Relaxed structures from a DFT study of the ligand transfer F* + AlCl(CH3)2 → Cl* + AlF(CH3)2, which hands Cl to a top Ga atom (originally bonded to 5 F; already with 1 Cl in place of as many F) on GaF3(01-12) at its fivefold site

They can include metastable forms and reference structures, such as a clean host or a free molecule. Learned potentials proposed many of the starting structures, and made any amorphous part.

A slab (AlC2Cl2F143Ga48H6), relaxed in r2SCAN+rVV10 with the first 56 atoms held:
202
Lattice="14.2072 0 0 0.9766 14.1736 0 0 0 27.5" pbc="T T F"
F 6.819 0.623 6
F 13.922 0.623 6
F 3.511 4.167 6.001
F 10.614 4.166 6
F 7.306 7.71 6
F 14.411 7.71 6
F 3.999 11.253 6
F 11.103 11.253 6
F 2.131 0.551 7.268
F 9.235 0.551 7.268
F 4.355 1.89 7.332
F 11.459 1.89 7.331
F 5.927 4.095 7.269
F 13.031 4.095 7.268
F 1.047 5.433 7.332
F 8.151 5.433 7.331
F 2.62 7.638 7.269
F 9.723 7.638 7.268
F 4.843 8.977 7.332
F 11.947 8.977 7.331
F 6.415 11.182 7.269
F 13.519 11.181 7.269
F 1.536 12.52 7.332
F 8.639 12.52 7.331
Ga 0.254 0.226 7.605
Ga 7.357 0.226 7.605
Ga 4.05 3.77 7.606
Ga 11.153 3.77 7.605
Ga 0.742 7.313 7.606
Ga 7.846 7.313 7.605
Ga 4.538 10.857 7.605
Ga 11.642 10.857 7.605
Ga 3.792 0.278 8.02
Ga 10.896 0.278 8.02
Ga 0.484 3.821 8.02
Ga 7.588 3.821 8.02
Ga 4.28 7.365 8.02
Ga 11.384 7.365 8.02
Ga 0.973 10.908 8.02
Ga 8.076 10.908 8.02
F 7.137 2.047 8.249
F 14.241 2.047 8.249
F 2.252 3.317 8.225
F 9.355 3.317 8.225
F 3.829 5.591 8.25
F 10.933 5.591 8.249
F 6.048 6.86 8.226
F 13.151 6.86 8.225
F 7.626 9.134 8.249
F 14.729 9.134 8.25
F 2.74 10.403 8.225
F 9.844 10.403 8.225
F 4.318 12.678 8.249
F 11.421 12.678 8.249
F 6.536 13.947 8.225
F 13.639 13.947 8.225
F 4.588 3.431 9.449
F 11.67 3.455 9.471
F 1.23 7.009 9.484
F 8.371 6.996 9.473
F 5.068 10.529 9.46
F 12.159 10.533 9.465
F 1.714 14.11 9.513
F 8.86 14.073 9.461
F 3.424 0.868 9.711
F 10.541 0.888 9.712
F 7.227 4.424 9.712
F 14.31 4.406 9.711
F 3.915 7.991 9.695
F 11.019 7.961 9.717
F 7.697 11.505 9.711
F 14.782 11.519 9.695
F 2.467 4.412 10.823
F 4.839 5.775 10.835
F 6.27 7.973 10.85
F 2.953 11.502 10.838
F 5.771 0.875 10.851
F 12.885 0.901 10.946
F 1.015 2.228 10.933
F 8.122 2.243 10.87
F 9.568 4.439 10.869
F 11.911 5.797 10.891
F 13.359 7.989 10.918
F 1.497 9.317 10.879
F 8.602 9.328 10.892
F 10.043 11.516 10.855
F 5.308 12.849 10.883
F 12.396 12.877 10.872
Ga 7.574 0.467 11.209
Ga 4.268 4.002 11.189
Ga 11.374 4.016 11.227
Ga 8.064 7.55 11.232
Ga 4.751 11.085 11.211
Ga 11.85 11.103 11.212
Ga 0.477 0.462 11.328
Ga 0.957 7.546 11.277
Ga 4.519 7.542 11.443
Ga 1.195 11.096 11.429
Ga 4.03 0.459 11.477
Ga 11.13 0.482 11.483
Ga 0.722 4.012 11.472
Ga 7.83 4.014 11.486
Ga 11.616 7.569 11.497
Ga 8.303 11.104 11.478
F 2.729 7.064 11.744
F 2.245 0 11.822
F 9.318 0.049 11.814
F 3.741 2.29 11.821
F 10.822 2.311 11.846
F 6.019 3.592 11.815
F 13.114 3.596 11.836
F 0.406 5.829 11.832
F 7.532 5.843 11.85
F 4.246 9.373 11.829
F 11.306 9.4 11.842
F 6.497 10.677 11.835
F 13.594 10.683 11.823
F 0.901 12.901 11.847
F 8.019 12.93 11.842
F 9.807 7.153 11.854
F 3.918 4.655 12.946
F 7.206 1.107 12.976
F 11 4.67 12.996
F 7.686 8.192 13.018
F 4.353 11.672 13.015
F 11.456 11.748 12.978
F 0.214 1.007 13.137
F 0.652 8.123 13.062
F 4.576 0.06 13.217
F 11.644 0.128 13.236
F 1.306 3.721 13.208
F 8.375 3.674 13.243
F 5.124 7.226 13.189
F 1.765 10.741 13.166
F 8.825 10.756 13.244
F 12.12 7.242 13.273
F 3.023 8.273 13.999
F 4.901 2.389 14.297
F 2.53 1.029 14.429
F 9.573 1.031 14.403
F 13.398 4.649 14.414
F 1.676 6.009 14.421
F 6.705 11.602 14.431
F 13.822 11.695 14.431
F 1.985 13.034 14.449
F 11.95 2.477 14.49
F 6.292 4.499 14.457
F 8.522 6 14.52
F 12.411 9.559 14.464
F 9.147 13.053 14.466
Ga 4.491 4.15 14.608
F 10.023 8.055 14.623
Ga 7.784 0.682 14.658
Ga 11.609 4.279 14.675
Ga 8.186 7.788 14.731
Ga 12.002 11.34 14.669
Ga 4.903 11.373 14.722
Ga 1.351 7.804 14.807
F 5.21 9.54 14.851
Ga 1.41 11.333 14.936
Ga 0.745 0.698 14.964
Ga 1.007 4.288 15.044
Ga 4.578 7.717 14.982
Ga 4.299 0.699 15.054
Ga 11.364 0.701 15.073
Ga 8.08 4.189 15.117
Ga 11.933 7.773 15.127
Ga 8.525 11.311 15.085
F 6.147 0.198 15.324
F 0.443 2.505 15.336
F 2.864 3.747 15.338
F 4.371 5.852 15.323
F 0.959 9.567 15.344
F 13.163 0.233 15.353
F 9.944 3.844 15.37
F 6.451 7.434 15.43
F 13.82 7.381 15.367
F 10.37 10.868 15.388
F 3.227 10.987 15.443
F 11.867 12.997 15.446
F 7.639 2.339 15.455
F 11.469 5.93 15.49
F 8.045 9.467 15.464
F 4.813 13.033 15.495
F 4.159 1.426 16.633
F 10.938 1.24 16.677
F 7.708 4.749 16.726
F 0.713 4.897 16.651
Cl 3.033 7.885 16.681
F 11.663 8.383 16.736
F 0.939 11.809 16.673
F 8.134 11.881 16.683
Cl 1.367 0.329 17.141
H 13.143 13.849 18.125
Al 1.254 12.736 18.197
H 3.49 11.524 18.445
C 13.748 13.322 18.866
C 2.677 11.803 19.121
H 13.16 12.473 19.228
H 2.315 10.883 19.59
H 13.869 14.001 19.715
H 3.119 12.411 19.914

A slab (AlC2Cl2F143Ga48H6), relaxed in r2SCAN+rVV10 with the first 56 atoms held:
202
Lattice="14.2072 0 0 0.9766 14.1736 0 0 0 27.5" pbc="T T F"
F 6.819 0.623 6
F 13.922 0.623 6
F 3.511 4.167 6.001
F 10.614 4.166 6
F 7.306 7.71 6
F 14.411 7.71 6
F 3.999 11.253 6
F 11.103 11.253 6
F 2.131 0.551 7.268
F 9.235 0.551 7.268
F 4.355 1.89 7.332
F 11.459 1.89 7.331
F 5.927 4.095 7.269
F 13.031 4.095 7.268
F 1.047 5.433 7.332
F 8.151 5.433 7.331
F 2.62 7.638 7.269
F 9.723 7.638 7.268
F 4.843 8.977 7.332
F 11.947 8.977 7.331
F 6.415 11.182 7.269
F 13.519 11.181 7.269
F 1.536 12.52 7.332
F 8.639 12.52 7.331
Ga 0.254 0.226 7.605
Ga 7.357 0.226 7.605
Ga 4.05 3.77 7.606
Ga 11.153 3.77 7.605
Ga 0.742 7.313 7.606
Ga 7.846 7.313 7.605
Ga 4.538 10.857 7.605
Ga 11.642 10.857 7.605
Ga 3.792 0.278 8.02
Ga 10.896 0.278 8.02
Ga 0.484 3.821 8.02
Ga 7.588 3.821 8.02
Ga 4.28 7.365 8.02
Ga 11.384 7.365 8.02
Ga 0.973 10.908 8.02
Ga 8.076 10.908 8.02
F 7.137 2.047 8.249
F 14.241 2.047 8.249
F 2.252 3.317 8.225
F 9.355 3.317 8.225
F 3.829 5.591 8.25
F 10.933 5.591 8.249
F 6.048 6.86 8.226
F 13.151 6.86 8.225
F 7.626 9.134 8.249
F 14.729 9.134 8.25
F 2.74 10.403 8.225
F 9.844 10.403 8.225
F 4.318 12.678 8.249
F 11.421 12.678 8.249
F 6.536 13.947 8.225
F 13.639 13.947 8.225
F 4.583 3.428 9.452
F 11.676 3.444 9.462
F 1.233 7.012 9.488
F 8.368 6.993 9.469
F 5.073 10.532 9.455
F 12.124 10.574 9.52
F 1.758 14.073 9.459
F 8.851 14.077 9.467
F 3.412 0.874 9.711
F 10.515 0.866 9.712
F 7.219 4.419 9.712
F 14.315 4.42 9.708
F 3.914 7.992 9.695
F 11.025 7.954 9.718
F 7.722 11.511 9.714
F 14.793 11.526 9.696
F 12.869 0.884 10.839
F 2.467 4.412 10.835
F 4.836 5.775 10.836
F 6.267 7.971 10.844
F 2.957 11.517 10.825
F 5.759 0.88 10.859
F 1.018 2.241 10.864
F 8.113 2.241 10.875
F 9.567 4.431 10.859
F 11.92 5.784 10.875
F 13.367 7.977 10.918
F 1.522 9.319 10.891
F 8.604 9.328 10.888
F 5.287 12.866 10.884
F 12.396 12.864 10.946
F 10.063 11.534 10.957
Ga 0.461 0.47 11.204
Ga 7.567 0.465 11.218
Ga 4.272 4.006 11.19
Ga 11.374 4.012 11.213
Ga 8.066 7.552 11.229
Ga 4.752 11.087 11.202
Ga 0.96 7.552 11.282
Ga 11.862 11.09 11.339
Ga 4.52 7.547 11.442
Ga 1.206 11.103 11.43
Ga 4.018 0.469 11.477
Ga 11.123 0.475 11.478
Ga 0.723 4.014 11.471
Ga 7.829 4.015 11.483
Ga 11.62 7.553 11.498
Ga 8.309 11.104 11.487
F 2.731 7.064 11.748
F 2.207 0.058 11.83
F 9.31 0.062 11.838
F 3.738 2.298 11.835
F 10.83 2.307 11.826
F 6.015 3.591 11.821
F 13.122 3.585 11.824
F 7.527 5.841 11.842
F 9.805 7.129 11.838
F 4.244 9.378 11.83
F 6.492 10.68 11.817
F 13.639 10.652 11.831
F 0.922 12.933 11.829
F 7.997 12.936 11.843
F 0.422 5.825 11.851
F 11.302 9.363 11.863
F 0.092 1.128 12.972
F 7.176 1.112 12.982
F 3.907 4.647 12.952
F 11.008 4.651 12.982
F 7.67 8.182 13.008
F 4.358 11.691 12.995
F 0.655 8.129 13.071
F 11.602 11.637 13.147
F 4.53 0.085 13.237
F 11.7 0.188 13.22
F 1.287 3.678 13.224
F 8.372 3.673 13.239
F 5.113 7.216 13.188
F 8.8 10.747 13.244
F 1.8 10.802 13.17
F 12.139 7.183 13.257
F 3.017 8.267 14.008
F 9.561 1.083 14.399
F 4.87 2.383 14.397
F 11.99 2.468 14.45
F 6.288 4.494 14.443
F 13.421 4.594 14.429
F 6.71 11.625 14.39
F 2.469 1.038 14.457
F 1.662 6.011 14.455
F 8.52 5.995 14.518
F 10.015 8.049 14.543
F 12.414 9.488 14.452
F 13.898 11.758 14.456
F 2.031 13.128 14.487
F 9.112 13.078 14.473
Ga 4.49 4.168 14.614
Ga 7.774 0.697 14.66
Ga 0.655 0.775 14.665
Ga 11.609 4.256 14.663
Ga 8.191 7.792 14.721
Ga 4.927 11.361 14.691
Ga 1.342 7.826 14.82
F 5.235 9.532 14.812
Ga 1.442 11.371 14.949
Ga 4.584 7.721 14.984
Ga 12.106 11.281 14.975
Ga 4.278 0.673 15.084
Ga 11.356 0.718 15.054
Ga 8.084 4.192 15.112
Ga 1.014 4.286 15.066
Ga 11.92 7.762 15.101
Ga 8.523 11.312 15.083
F 2.86 3.758 15.347
F 4.368 5.855 15.338
F 11.812 13.108 15.345
F 6.123 0.238 15.359
F 13.241 0.286 15.385
F 0.525 2.43 15.44
F 9.944 3.812 15.351
F 6.45 7.421 15.42
F 13.827 7.394 15.398
F 0.984 9.602 15.365
F 10.313 10.855 15.354
F 3.251 10.972 15.392
F 7.62 2.349 15.462
F 11.477 5.894 15.453
F 8.025 9.459 15.461
F 4.794 13.012 15.481
F 3.931 1.273 16.681
F 11.029 1.326 16.657
F 7.703 4.745 16.721
F 0.693 4.839 16.684
Cl 3.061 7.908 16.692
F 11.509 8.179 16.738
F 8.049 11.881 16.662
F 1.221 11.994 16.691
Cl 12.62 10.88 17.173
H 12.56 0.07 18.066
Al 14.456 11.841 18.216
H 1.083 9.459 18.618
C 14.03 13.624 18.818
H 14.927 14.156 19.148
C 1.01 10.369 19.218
H 2.014 10.604 19.583
H 13.358 13.586 19.68
H 14.612 10.122 20.095

A slab (Cl2F142Ga48), relaxed in r2SCAN+rVV10 with the first 56 atoms held:
192
Lattice="14.2072 0 0 0.9766 14.1736 0 0 0 27.5" pbc="T T F"
F 6.819 0.623 6
F 13.922 0.623 6
F 3.511 4.167 6.001
F 10.614 4.166 6
F 7.306 7.71 6
F 14.411 7.71 6
F 3.999 11.253 6
F 11.103 11.253 6
F 2.131 0.551 7.268
F 9.235 0.551 7.268
F 4.355 1.89 7.332
F 11.459 1.89 7.331
F 5.927 4.095 7.269
F 13.031 4.095 7.268
F 1.047 5.433 7.332
F 8.151 5.433 7.331
F 2.62 7.638 7.269
F 9.723 7.638 7.268
F 4.843 8.977 7.332
F 11.947 8.977 7.331
F 6.415 11.182 7.269
F 13.519 11.181 7.269
F 1.536 12.52 7.332
F 8.639 12.52 7.331
Ga 0.254 0.226 7.605
Ga 7.357 0.226 7.605
Ga 4.05 3.77 7.606
Ga 11.153 3.77 7.605
Ga 0.742 7.313 7.606
Ga 7.846 7.313 7.605
Ga 4.538 10.857 7.605
Ga 11.642 10.857 7.605
Ga 3.792 0.278 8.02
Ga 10.896 0.278 8.02
Ga 0.484 3.821 8.02
Ga 7.588 3.821 8.02
Ga 4.28 7.365 8.02
Ga 11.384 7.365 8.02
Ga 0.973 10.908 8.02
Ga 8.076 10.908 8.02
F 7.137 2.047 8.249
F 14.241 2.047 8.249
F 2.252 3.317 8.225
F 9.355 3.317 8.225
F 3.829 5.591 8.25
F 10.933 5.591 8.249
F 6.048 6.86 8.226
F 13.151 6.86 8.225
F 7.626 9.134 8.249
F 14.729 9.134 8.25
F 2.74 10.403 8.225
F 9.844 10.403 8.225
F 4.318 12.678 8.249
F 11.421 12.678 8.249
F 6.536 13.947 8.225
F 13.639 13.947 8.225
F 4.573 3.446 9.465
F 11.675 3.448 9.466
F 1.264 6.99 9.464
F 8.367 6.99 9.465
F 5.06 10.534 9.465
F 12.163 10.534 9.465
F 1.754 14.078 9.465
F 8.856 14.077 9.466
F 3.422 0.876 9.712
F 10.525 0.878 9.711
F 7.219 4.42 9.712
F 14.327 4.414 9.716
F 3.916 7.957 9.716
F 11.012 7.965 9.71
F 7.705 11.508 9.711
F 14.807 11.509 9.71
F 5.772 0.883 10.863
F 12.875 0.885 10.859
F 1.019 2.241 10.883
F 8.121 2.24 10.875
F 2.463 4.427 10.865
F 9.568 4.428 10.863
F 4.816 5.784 10.881
F 11.915 5.785 10.874
F 6.259 7.97 10.868
F 13.362 7.974 10.86
F 1.503 9.328 10.87
F 8.608 9.328 10.873
F 2.951 11.516 10.86
F 10.054 11.515 10.86
F 5.301 12.87 10.874
F 12.404 12.872 10.875
Ga 0.472 0.466 11.217
Ga 7.576 0.464 11.219
Ga 4.268 4.008 11.217
Ga 11.373 4.009 11.22
Ga 0.96 7.552 11.216
Ga 8.063 7.551 11.218
Ga 4.754 11.094 11.219
Ga 11.858 11.097 11.218
Ga 4.029 0.469 11.481
Ga 11.133 0.472 11.48
Ga 0.723 4.014 11.496
Ga 7.826 4.013 11.481
Ga 4.518 7.555 11.497
Ga 11.62 7.559 11.478
Ga 1.208 11.101 11.478
Ga 8.312 11.099 11.48
F 2.22 0.048 11.827
F 9.325 0.049 11.826
F 3.737 2.297 11.839
F 10.838 2.299 11.84
F 6.017 3.59 11.824
F 13.118 3.592 11.828
F 0.423 5.845 11.838
F 7.533 5.841 11.842
F 2.706 7.136 11.828
F 9.811 7.137 11.825
F 4.22 9.387 11.839
F 11.324 9.387 11.838
F 6.503 10.678 11.826
F 13.605 10.68 11.824
F 0.915 12.929 11.837
F 8.02 12.928 11.841
F 0.104 1.097 12.986
F 7.213 1.097 12.99
F 3.903 4.642 12.983
F 11.007 4.644 12.991
F 0.596 8.19 12.986
F 7.701 8.189 12.986
F 4.391 11.731 12.988
F 11.489 11.734 12.987
F 4.569 0.122 13.235
F 11.672 0.131 13.236
F 8.369 3.669 13.235
F 12.156 7.218 13.233
F 1.743 10.756 13.232
F 8.852 10.757 13.235
F 1.249 3.685 13.254
F 5.045 7.226 13.255
F 6.282 4.555 14.44
F 13.383 4.565 14.45
F 2.972 8.102 14.448
F 10.072 8.109 14.449
F 6.764 11.643 14.446
F 13.863 11.651 14.443
F 2.484 1.006 14.453
F 9.587 1.016 14.453
F 4.87 2.425 14.463
F 11.964 2.438 14.48
F 1.547 5.977 14.475
F 8.664 5.975 14.478
F 5.338 9.518 14.478
F 12.446 9.528 14.468
F 2.036 13.06 14.47
F 9.145 13.061 14.481
Ga 0.68 0.683 14.672
Ga 7.786 0.686 14.68
Ga 4.481 4.221 14.666
Ga 11.58 4.236 14.682
Ga 1.169 7.777 14.674
Ga 8.272 7.771 14.673
Ga 4.963 11.32 14.678
Ga 12.061 11.323 14.677
Ga 4.286 0.669 15.095
Ga 11.389 0.673 15.097
Ga 0.968 4.225 15.146
Ga 8.079 4.212 15.094
Ga 4.761 7.764 15.148
Ga 11.871 7.765 15.091
Ga 1.452 11.302 15.09
Ga 8.563 11.297 15.096
F 2.834 3.762 15.349
F 6.141 0.232 15.371
F 13.241 0.231 15.368
F 0.519 2.354 15.423
F 7.629 2.36 15.436
F 9.935 3.784 15.375
F 4.314 5.891 15.426
F 11.422 5.913 15.435
F 6.627 7.308 15.353
F 13.724 7.337 15.356
F 1.011 9.45 15.433
F 8.109 9.444 15.433
F 3.309 10.881 15.358
F 10.418 10.867 15.372
F 4.812 12.992 15.441
F 11.907 12.996 15.436
F 3.939 1.248 16.697
F 11.031 1.237 16.703
F 7.706 4.774 16.697
F 11.527 8.336 16.697
F 1.087 11.854 16.698
F 8.198 11.857 16.701
Cl 0.562 4.856 17.146
Cl 4.352 8.4 17.146
